Simulation summary

Calculations on C13H10BrN5O8 [P1] with r2SCAN+rVV10 yield a carbon 2p occupation number per atom of 2.5, a centre of gravity of the occupied C 2p states with respect to the top of the valence band of -5.35 eV, a hydrogen 1s occupation number per atom of 0.6, a centre of gravity of the occupied H 1s states with respect to the top of the valence band of -6.08 eV, an oxygen 2p occupation number per atom of 4.4 and a centre of gravity of the occupied O 2p states with respect to the top of the valence band of -3.30 eV. With DFT-r2SCAN, we obtain for CrMnP [P-62m] a shortest Mn–P bond length of 2.35 Å and a shortest Cr–P bond length of 2.46 Å. With DFT-r2SCAN, we obtain for Ca2MgCu4Ge3 [P-4m2] a formation energy per atom of -0.4 eV/atom. Calculations on MgInAlSe4 [I-4] with r2SCAN + SOC yield a r2SCAN gap with SOC of 2.37 eV.